First-principles data

With optB88-vdW//rev-vdW-DF2, we obtain for Ir(CH₂CHCH₂)(CO)₃* → Ir(CH₂CHCH)(CO)₃* + H* on Ir(211) precovered with 7.7 CO/nm² (slab area 1.82 × 10⁻¹⁴ cm² per cell) (remark: the same calculation in rev-vdW-DF2 missed its lab check on clean surfaces' barriers; only an estimate, as no saddle converged) a transition-state level on the energy profile, with the gas-phase reactant as zero of -1.48 eV. With DFT-r2SCAN, we obtain for an Pd atom inserted into amorphous Ti₄₂Si₈N₅₀ (relaxed from the largest voids, site-averaged) (remark: a learned potential made the glass) a net atomic charge of Pd from Bader analysis, saddle point of the easiest hop of -0.27 e, a Bader volume of Pd at the saddle point of the lowest-barrier hop of 20.6 Å^3, a μ(Pd) at the saddle point, lowest-barrier hop of 0 Bohr magnetons and a nearest-neighbor distance of Pd at the saddle point of the lowest-barrier hop of 2.16 Å. With HISS, we obtain for a W interstitial in baddeleyite-type HfO₂ (net magnetization 1 μB (q = -3), 0 μB (q = -4)) (remark: one charge is never the lowest (negative U); the host also self-traps holes; such values missed their lab check) a vertical photoluminescence energy for hole capture at charge -4 of 5.23 eV. Calculations on the complex formed by a Li dopant on a Ga site and a Mg dopant on a Ga site in hexagonal GaN (net magnetization 2 μB (q = -1), 1 μB (q = -2)) with HISS (remark: the pair isn't bound at some charges; this method missed its lab check) yield a trap level Et − Ev (2-/1-) of 1.41 eV and a trap depth Ec − Et (2-/1-) of 2.65 eV. With RPBE//rev-vdW-DF2, we obtain for the reaction HCHO* → HCO* + H* on Mo(110) precovered with 1.7 C6H6 per nm² (1.75 nm² cell) (remark: not checked against measurements) a reaction energy with each species adsorbed separately of -0.42 eV. With DFT-r2SCAN, we obtain for an O atom (bonded to 3 In and 1 Ga; to 2 In and 1 Ga without the defect; 3.78 Å from the defect) at an O vacancy (charge +2; the missing O was bonded to 3 In and 1 Ga; nearest metals In at 2.3 Å, Ga at 2.4 Å, In at 2.6 Å, In at 2.8 Å and In at 3.8 Å) in amorphous In-Ga-O with In:Ga = 1:1 (remark: not checked against measurements; a learned potential made the glass; without the cell's charged background, about 0.2 eV higher per unit of positive charge; with the core hole its sign may differ) an O 1s binding energy shift in the initial-state approximation, relative to the O mean in the pristine film of 0.26 eV and an initial-state O 1s core-level shift (CLS) from the same atom's binding energy in the pristine structure of 0.29 eV. Calculations on the Langmuir–Hinshelwood step NH₃* + Cl* → NH₂* + HCl* on the (211) surface of Rh precovered with 5.6 Cl per nm² (slab area 1.07 × 10⁻¹⁴ cm² per cell) with RPBE//rev-vdW-DF2 (remark: the layer rearranges into a higher form than its reference, and a lower one may exist) yield an activation barrier with respect to the separately adsorbed reactants of 1.56 eV and an Ea of the reverse step, with the products adsorbed apart as the reference of 0.41 eV. With LAK on r²SCAN geometries, we obtain for an O atom (bonded to 2 In and 1 Ga; 3.41 Å from the defect) at an O vacancy (charge +2; the missing O was bonded to 1 In, 1 Ga and 1 Zn; nearest metals In at 2.2 Å, Ga at 2.5 Å, Zn at 2.7 Å, Zn at 2.7 Å and In at 3.5 Å) in amorphous In-Ga-Zn-O (In:Ga:Zn = 3:2:1) (remark: such values missed their lab check; a learned potential made the glass) an oxygen-17 quadrupolar coupling C_Q of 5.33 MHz. Calculations on Mn_Si at the 60° perfect dislocation in Si (Fd-3m) (Burgers vector 1/2⟨110⟩, line along ⟨110⟩, glide plane (111), core structure: glide set, with a 5/7 ring and its core atoms paired along the line, one defect per 15.4 Å of line) with HSE06 on r²SCAN geometries (remark: not checked against measurements) yield a Fermi level above the bulk VBM at which the defect in the bulk changes between charge states -1 and -2 of 1.00 eV. With DFT-r2SCAN, we obtain for an Au atom inserted into amorphous Ta₃₉Al₁₄N₄₇ (relaxed from the largest voids, site-averaged) (remark: this method missed its lab check; a learned potential made the glass; single hops understate the barrier to diffusion) an activation energy of the lowest-barrier elementary jump of 1.52 eV and a solution energy at the easiest hop's saddle against bulk Au of 3.47 eV. With harmonic transition-state theory on optB88-vdW//rev-vdW-DF2, we obtain for the rearrangement of Hf(NH)I₄* into Hf(HI)NI₃* on the Hf/N termination of HfN(100) (remark: the same calculation in rev-vdW-DF2 missed its lab check on barriers; the path's real top is probably higher; only an estimate, as no saddle converged) a log10(k1/s⁻¹), forward step, T = 200 °C of -7.3, a log10(k1/s⁻¹), forward step, T = 300 °C of -3.7, a log10(k1/s⁻¹), forward step, T = 400 °C of -1.1 and a log10 of the reverse rate coefficient in s⁻¹ at 300 °C of 12.6. Calculations on a shorted capacitor of wurtzite Al0.67Sc0.33N (0001) between Pt(111) electrodes (8 cation planes thick, ordered alloy with zigzag chains of the rarer cation, fcc Pt strained to fit the film, abrupt single-domain model, with 1 N removed and 1 O added for each outermost cation at its top interface, polarized away from the top interface) with RPBE on r²SCAN+rVV10 geometries (remark: not checked against measurements) yield an internal electric field along the film normal (positive along the polarization) of 2.0 MV/cm. With DFT-HSE06, we obtain for the complex formed by a N dopant on an O site and a S dopant on an O site in wurtzite ZnO (P6₃mc) (charge +2, spin 1/2, about C1 symmetry, nucleus: O with 4 Zn at 1.96 to 1.99 Å, 3.05 Å from the atom with the most spin) a ¹⁷O HFC principal value Aii (lowest in magnitude) of -2.72 MHz, a principal component of A(¹⁷O) with the second-largest magnitude of -2.81 MHz, a ¹⁷O A-tensor eigenvalue of largest magnitude of -15.3 MHz and a core-polarisation term of the isotropic ¹⁷O HFCC of 3.49 MHz. Calculations on the complex formed by a F dopant on an O site and a F dopant on an O site in θ-Al₂O₃ (charge -1, spin 1/2, on the O site with 3 Al at a mean 1.83 Å and the O site with 3 Al at a mean 1.79 Å, about C1 symmetry, nucleus: Al with 5 O at 1.88 to 2.04 Å, 2.86 Å from the atom with the most spin) with DFT-HSE06 (remark: the isotropic part lacks core polarization) yield an isotropic component of the aluminum-27 hyperfine interaction of 559 MHz and a ²⁷Al anisotropic hyperfine constant b (A∥ = a + 2b) of 20.3 MHz. With DFT-PBEsol, we obtain for the band of the Si-N stretch of NH2 bonded to Si (mixed with the motion of the slab's own bonds; the higher in wavenumber of 2 such; 2 modes per cell) at the reacting site before the step N-H* + N-Hf(NH2)3* → (N)2Hf(NH2)2* + NH3 (earlier: HfCl4 binds at N-H and loses Cl as HCl, then NH3 replaces the grafted group's Cl with NH2, releasing HCl (three times)) on β-Si₃N₄(0001) with NH₂ and NH coverages of 6.0 and 6.0 nm⁻² (computational cell 1.5 nm² in area) (remark: not checked against measurements; less sure, as it couples to atoms that were held) an IIR per cell (E ⊥ surface) of 42 km/mol. With RPBE//r²SCAN+rVV10, we obtain for the reaction O-H* + O-TiBr3* → (O)2TiBr2* + HBr (later ligand exchange; following O-H* + TiBr4 → O-TiBr3* + HBr; the grafted Ti is bonded to one O and one OH of the surface) on amorphous SiO₂ with 4.1×10¹⁴ OH/cm² (slab model with a 1.45 nm² lateral cell) (remark: r2SCAN+rVV10 missed its lab check on barriers; one patch of a glass that a learned potential made) a forward reaction barrier, Ea,fwd of 0.50 eV and a barrier for the back reaction of the adsorbed products of 0.51 eV. Calculations on the gas-phase reaction RuCp2 + Si(NH2)(OSiH3)3 → Ru(NH2)Cp + Si(OSiH3)3(cyclo[CHCHCHCHCH]) (second reactant: a molecular model of an amino group on oxide; surface modeled: silicon oxynitride) with transition-state theory with Eckart tunneling on r²SCAN-D4//ωB97X-D3(BJ) (remark: not checked against measurements; another of the model's groups binds in the highest saddle, which may lie too low) yield a log10 of the high-pressure-limit rate constant (cm³ molecule⁻¹ s⁻¹) at 100 °C of -53.9, a log10 of the high-pressure-limit rate constant (cm³ molecule⁻¹ s⁻¹) at 200 °C of -44.6, a log10 of the high-pressure-limit rate constant (cm³ molecule⁻¹ s⁻¹) at 300 °C of -39.7 and a log10 of the high-pressure-limit rate constant (cm³ molecule⁻¹ s⁻¹) at 400 °C of -36.4. Calculations on the reaction Al(Me-amd)(C2H5)2* → Al(Me-amd)(C2H5)* + C2H5* on Al/Cu-terminated η2-CuAl(001) (axes b < c < a) (Me-amd: N,N'-dimethylacetamidinate) with harmonic transition-state theory on RPBE//rev-vdW-DF2 (remark: no saddle was found on the path) yield a log10(k1/s⁻¹), forward step, T = 200 °C of 11.5, a log10(k1/s⁻¹), forward step, T = 300 °C of 12.1, a log10(k1/s⁻¹), forward step, T = 400 °C of 12.5, a log10 of the reverse rate constant in s⁻¹ at 300 °C, per site at unit coverages of 2.2 and a log10 of the reaction probability per incident gas molecule at 300 °C of -10.9. With DFT-r2SCAN, we obtain for an O atom (bonded to 2 In and 1 Ga at 1.81 to 2.12 Å) in amorphous In-Ga-Zn-O (In:Ga:Zn = 2:3:1) (quenched, defect-free, sample ID 4) (remark: such values missed their lab check; a learned potential made the glass) an oxygen-17 quadrupolar coupling C_Q of 4.51 MHz and an asymmetry parameter of the nuclear quadrupole interaction of 0.36. Calculations on a Ga vacancy near the interface of Al2O3 on As-terminated In0.5Ga0.5As(001) (8.4 Å into the In0.5Ga0.5As from interface 2, the lower As-terminated (001) face of In0.5Ga0.5As against Al2O3, at a site bonded to 4 As) with HISS (remark: one site in one model; a metastable level in HSE06; the defect moves or rebonds away from this site; the same calculation in HSE06 missed its lab check) yield a defect transition level (0/-1) above EV of In₀.₅Ga₀.₅As of 0.69 eV. Calculations on a Hf atom (bonded to 3 N and 5 C, and to O of the surface) of intact adsorbed HfCp(NMe2)3 on bare hexagonal La2O3(0001) (coverage 0.83 per nm²) with r²SCAN on r²SCAN+rVV10 geometries (remark: a little less sure, as it converged slowly) yield a Bader charge of Hf with the core hole (hole charge included) of 2.31 e and a core-hole-induced increase in the adsorbate's Bader electron count (overestimates CT) of 0.26. Calculations on the reaction O2* → 2 O* on Ru(10-15) precovered with 2.2 tmm per nm² (1.35 nm² cell, tmm: trimethylenemethane) with r²SCAN+rVV10//rev-vdW-DF2 (remark: the same calculation in rev-vdW-DF2 missed its lab check on clean surfaces' barriers; counts from the reactant's rearranged layer; the search may have missed a lower arrangement of the layer; no saddle was found on the path; the clean surface's value is doubtful) yield a peak energy shift ΔE_peak vs. the clean surface (proposed path, gas-referenced energies) of -0.17 eV. Calculations on the complex formed by a monovacancy and a F interstitial in diamond-cubic Ge (Fd-3m) (at the measured lattice, charge -1, spin 1, about Cs symmetry, nucleus: Ge with 4 Ge at 2.45 Å, 2.45 Å from the atom with the most spin, mean of 2 alike) with r²SCAN on HSE06 geometries (remark: the ground state is unsure; probably depends on the cell's size; the isotropic part lacks core polarization) yield an a_iso(⁷³Ge) of -5.87 MHz and a ⁷³Ge axial hyperfine parameter b (defined by A∥ = a + 2b) of -1.09 MHz. Calculations on decohesion at a (100) layer of interstitial hydrogen atoms in Fe (Im-3m) (hydrogen sheet concentration 3.22/nm², equivalent to 1 in every 4 primitive planar cells, neutral supercell, split at an interlayer distance of 1.39 Å) with r²SCAN on rescaled PBEsol geometries (remark: not checked against measurements) yield a change in work of separation per H solute atom vs. the undoped crystal, without surface relaxation of -0.12 eV, a maximum traction under rigid separation (estimated at the PBEsol peak-traction opening) of 32.8 GPa and a relative change in maximum cleavage stress compared with the pristine crystal, estimated at the PBEsol peak-stress separation of 1.7 %. With DFT-HSE06, we obtain for the oxygen vacancy near the interface between Al₂O₃ and In-terminated InP(001) (0.7 Å into the amorphous Al2O3 from interface 2, the lower cation-terminated (001) face of InP against Al2O3, at a site bonded to 2 Al + 1 In) (remark: one site in one model; shallow levels aren't counted; a lower structure may be missing) a thermodynamically stable charge state for EF at the InP valence band maximum of 2 e and a stable charge state at the CBM of InP of 0.00 e. Calculations on one V atom on a substrate-free 1T-TiS₂ single layer with an isolated S vacancy in the upper atomic plane of S (adsorbed state for incidence from below) with r²SCAN+rVV10 (remark: this method missed its lab check) yield a h above the central plane of the sheet of -2.53 Å. Calculations on Al on C's site in 4H-SiC (P63mc) (on the hexagonal site of C, net spin 2 μB at charge +1 and 1 μB at charge 0) with DD-r²SCAN (remark: the same atoms are lower as another defect; the spin is unsure; such values missed their lab check) yield a luminescence band width at 0 K for capture of an electron by the defect with charge +1 of 0.39 eV and a free-to-bound emission linewidth at 0 K (hole capture in charge state 0) of 0.39 eV. Calculations on the reaction Sc(tfac)2* + F* → Sc vacancy + ScF(tfac)2(g) (tfac = trifluoroacetylacetonate) at a top Sc atom (originally bonded to 5 F) on fivefold site of ScF₃(100) (periodic surface cell, 1.62 nm² in area) with rev-vdW-DF2//r²SCAN+rVV10 (remark: not checked against measurements; a state may be metastable; includes a rearrangement of the surface; the vacancy's form may be peculiar to r2SCAN+rVV10) yield an energy required for desorption of the etch product of 4.17 eV. With DFT-r2SCAN, we obtain for an O atom (bonded to 2 Ga and 2 Zn; 3.70 Å from the defect) at an O vacancy (charge +2; the missing O was bonded to 1 Ga and 3 Zn; nearest metals Ga at 1.8 Å, Zn at 2.2 Å, Zn at 2.3 Å, Zn at 2.3 Å and Zn at 3.1 Å) in amorphous Ga-Zn-O with Ga:Zn = 1:2 (remark: such values missed their lab check; a learned potential made the glass) an oxygen-17 quadrupolar coupling C_Q of 1.44 MHz and an asymmetry parameter of the nuclear quadrupole interaction of 0.52. Calculations on Mn on Ni's site in Ni2Si (Pnma) (the lowest of the inequivalent sites) with DFT-r2SCAN (remark: not checked against measurements) yield a dissolution energy of Mn with elemental bulk Mn and Ni as reference states of 0.52 eV. With DFT-HSE06, we obtain for V_Si near the SiO₂/Si₀.₅Ge₀.₅(001) interface (Si₀.₅Ge₀.₅ pseudomorphic to Si) (2.2 Å into Si₀.₅Ge₀.₅ from interface 1, local environment 2 Ge + 2 Si) (remark: one site in one model) a total spin magnetization in charge state 0 of 0.00 Bohr magnetons and a minimum Si-Ge distance across the vacancy (q = 0) of 2.58 Å. Calculations on SiH₃N(CH₃)₂ coadsorbed with a pre-existing C₆H₆ adlayer (1.7 per nm²) on Si-terminated C54-TiSi₂(111) (slab area 1.82 × 10⁻¹⁴ cm² per cell) with optB88-vdW//rev-vdW-DF2 (remark: the same calculation in rev-vdW-DF2 missed its lab check on clean surfaces) yield an adsorption energy (negative values indicate binding) of -1.03 eV.